Calculated properties

Task: estimate the r²SCAN result for a (100)-oriented ramsdellite titanium dioxide surface (t_film = 4.7 Å).
Answer: average nearest-neighbour interatomic distance 1.822 angstrom, geometric slab thickness excluding atomic radii 4.091 angstrom and closest atom–atom distance 1.813 angstrom

Q: What does r2SCAN+SOC give for neutral v(Sb) (next to 3 Cu) in Ba2PtCuSb2 in P-6m2 (24 atoms/cell)?
A: The density of states N(E) averaged over approximately E_F ± 0.4 eV is 0.339 states/eV per atom.

Q: What does PET-OMAD-S (machine-learned potential) give for a neutral Mg-on-As antisite (6-fold site) in MgRu6As4 in P-6m2 (33-atom cell, from the pure elements)?
A: The formation energy E_f is 2.53 eV.

Q: What does PET-OMAD-S (machine-learned potential) give for Au(Ta) (site 1 of 2) in 6R-tantalum disulfide (on 1 of 8 sublattice sites) (remark: doubtful: it includes the strain energy of another functional's geometry)?
A: The substitution energy is 4.57 eV.

Q: What does BLYP give for the (100) surface of CaSc2Zn9 in C2/m (12.8 Å film)?
A: The computed bandgap is 0.00 eV.

Q: What does r²SCAN give for neutral v(La) in Mg6La2Si3 in P31m (66-atom simulation cell, with respect to the elemental phases)?
A: The formation energy E_f is 3.80 eV.

Q: What does HSE give for Ge(Sb) (site 5 of 5) in ordered In0.25Al0.75As0.375Sb0.625 in R3m (on 1 of 15 sublattice sites) (remark: doubtful: it includes the strain energy of another functional's geometry)?
A: The substitution energy is 1.18 eV.

Q: What does DD-RSH-CAM give for chalcopyrite CuAlS2 in I-42d?
A: The computed widest gap in the density of states around E_F is 3.900 eV and the computed HOMO-LUMO energy gap ΔE_HL is 3.900 eV.
As measured, it has a band gap of 3.6 eV (chalcopyrite).

Q: What does PET-OMat-S (machine-learned potential) give for Mn(Mo) in NbMoCN in P-6m2 (on 1 of 8 sublattice sites)?
A: The substitution energy is 0.70 eV.

Task: estimate the GGA-PBEsol result for Ta5VPt2 in P-4m2.
Answer: ρ_calc 16.98 g/cc, average nearest-neighbour interatomic distance 2.609 angstrom, unit cell dimension a 5.112 angstrom, c-axis lattice parameter 5.037 angstrom, avg. distance from V to its 14 NNs 2.954 angstrom and avg. distance from Ta to its 14 NNs 2.956 angstrom

Task: estimate the r2SCAN+SOC result for Ti4CoRu5Ir2Al4 in I4mm (far configuration) (remark: doubtful: it includes the strain energy of another functional's geometry).
Answer: pair binding energy (negative = bound) 0.204 eV

Task: estimate the r2SCAN+D3(BJ)-ATM result for a neutral Th vacancy in RaThN2 in P63/mmc (32-atom cell).
Answer: computed widest gap in the density of states around E_F 0.511 eV and computed HOMO-LUMO energy gap ΔE_HL 0.000 eV

Q: What does HSE give for Ca2Mg3ZnIn in P-1?
A: The computed bandgap is 0.00 eV.

Task: estimate the r2SCAN+rVV10 result for a (100)-oriented La2FeAlO6 surface in I4/m (t_film = 8.1 Å) (remark: not the ground state).
Answer: magnetization M 0.50 Bohr magnetons per atom

Q: What does GGA-PBEsol give for ScGaO3 in C2/c?
A: The cell volume per atom is 11.7 Å³ per atom.

Q: What does BLYP give for NbMoW2 in Imm2?
A: The density of states N(E) averaged over approximately E_F ± 0.4 eV is 0.472 states/eV per atom.

Task: estimate the GGA-PBEsol result for a (001)-oriented TiNb2Ru6Al3 surface in Immm (t_film = 12.9 Å).
Answer: density of states N(E) averaged over approximately E_F ± 0.2 eV 0.468 states/eV per atom

Task: estimate the vdW-DF3-opt2 result for ordered In0.8Al0.2P0.6Sb0.4 in Imm2.
Answer: computed bandgap 0.00 eV

Q: What does GGA-PBEsol give for the (11-20) surface of Be2HgZnTe4 in P3m1 (8.3 Å film)?
A: The electron affinity is 3.53 eV.

Q: What does GGA-PBEsol give for neutral v(K) in K2FeCuC6N6 in P-1 (32 atoms/cell)?
A: The mean outward relaxation of the nearest neighbours around the defect is 0.139 angstrom and the largest atomic shift in the host crystal is 0.686 angstrom.

Task: estimate the GGA-PBEsol result for Mn8Si in I4/mmm.
Answer: density of states N(E) averaged over approximately E_F ± 0.4 eV 1.252 states/eV per atom

Q: What does r2SCAN+rVV10 give for iridium trifluoride in R-3c?
A: The computed bandgap is 1.66 eV.

Q: What does r²SCAN give for a (100)-oriented Co3Ni2O8 surface in C2/m (t_film = 8.9 Å)?
A: The density of states N(E) averaged over approximately E_F ± 0.2 eV is 0.379 states/eV per atom, the spin polarization near E_F is 52.40 % and the largest local magnetic moment (spin contribution) is 1.443 μB.

Task: estimate the PET-OMat-S (machine-learned potential) result for a (10-11)-oriented Ni3Cu2 surface in R-3m (t_film = 6.4 Å).
Answer: specific surface energy 2.09 J/m²

Q: What does r²SCAN give for Sn(As) in SrFe2PAs in I4mm (on 1 of 5 sublattice sites)?
A: The substitution energy is 1.97 eV.

Q: What does HSE give for neutral v(Al) in FeAlSi in I4mm (27-atom simulation cell, with respect to the elemental phases) (remark: doubtful: it includes the strain energy of another functional's geometry)?
A: The formation energy E_f is 1.75 eV.

Q: What does r2SCAN+rVV10 give for V3Al in Pm-3n?
A: The density of states N(E) averaged over approximately E_F ± 0.4 eV is 1.214 states/eV per atom, the spin polarization near E_F is -12.57 % and the largest local magnetic moment (spin contribution) is 0.440 μB.

Task: estimate the GGA-PBEsol result for SnGe5Si5C in Cm.
Answer: cell volume per atom 20.3 Å³ per atom

Q: What does SCAN+rVV10 give for Y8Al in I4/mmm?
A: The density of states N(E) averaged over approximately E_F ± 0.2 eV is 1.579 states/eV per atom.

Task: estimate the DFT-LDA result for a (110)-oriented ordered SnS0.2Se0.8 surface in I4/mmm (t_film = 11.8 Å) (remark: doubtful: it includes the strain energy of another functional's geometry).
Answer: specific surface energy 0.32 J/m²

Q: What does GGA-PBEsol give for RbNaCuP in P2_1/m (remark: doubtful)?
A: The average electronic part of the relative permittivity is 7.920 and the n_∞ (orientational average) is 2.814.

Q: What does GGA-PBEsol give for neutral v(Sc) in LaScZn2 in P4/mmm (32 atoms/cell)?
A: The density of states N(E) averaged over approximately E_F ± 0.4 eV is 0.944 states/eV per atom.